Computed values

- HgInGaS4 (I-4), (100) surface: band alignment in G0W0 (on r2SCAN's bands) G0W0 ionization potential 7.90 eV, electron affinity χ of the lowest-energy surface from G_0W_0 5.23 eV
- Au on Pd(100) at +2% strain, at 350 K and 0.1 ML/s: DFT-PBE terrace migration barrier 0.633 eV, activation energy for step descent 0.529 eV